Simulation summary

r2SCAN+rVV10 predicts that the reaction Si-O + CH3OH → Si-OCH3 + H-O of one molecule with one Si-O bond in amorphous SiOCN with 11% H (modelled as Si40O40N18C10H14) (lowest found in a search over such bonds) (remark: barely checked against measurements; the glass is a bond-switching model; probably about 0.2 eV too low, to judge by coupled cluster on molecules) has an ETS (vs. free gas + empty glass) of 0.00 eV.
PBE0-D3(BJ) on r2SCAN+rVV10 geometries predicts that the reaction Si-O + HBr → Si-Br + H-O of one molecule with one Si-O bond in bond-switching model of amorphous SiO2 at normal density (site selected as typical, Si–O distance 1.6 Å, first shell of 4 O for the attacked Si and 2 Si for the leaving O, Si–O–Si = 155°) (remark: barely checked against measurements; the glass is a bond-switching model; probably about 0.2 eV too low, to judge by coupled cluster on molecules; the attacked bond doesn't fully break) has an ETS (vs. free gas + empty glass) of 1.83 eV and an activation energy relative to the molecule's lowest-energy state next to the bond of 1.38 eV.
PBE0-D3(BJ) on r2SCAN+rVV10 geometries predicts that the reaction Ge-S + HCl → Ge-Cl + H-S of one molecule with one Ge-S bond in GeS2 in non-crystalline form (site selected as typical, Ge–S distance 2.22 Å, first shell of 4 S for the attacked Ge and 2 Ge for the leaving S, Ge–S–Ge = 106°) (remark: barely checked against measurements; a learned potential made the glass; probably about 0.2 eV too low, to judge by coupled cluster on molecules) has an ETS (vs. free gas + empty glass) of 0.97 eV and an activation energy relative to the molecule's lowest-energy state next to the bond of 1.37 eV.
HSE06-D3(BJ)//r2SCAN+rVV10 with a CCSD(T) cluster correction predicts that the etch step (*N)3Si(NH2) + HCl(g) → (*N)2SiCl(NH2) + *NH (HCl breaking the Si-N back bond) on β-Si3N4(10-10) surface with 4.5 NH2 groups and 4.5 NH groups per nm² (1.32 nm² supercell) (remark: r2SCAN+rVV10 missed its lab check on barriers; a higher saddle may lie on the way; the saddle covers only a later part of the step) has a TS energy relative to isolated reactants of 0.95 eV.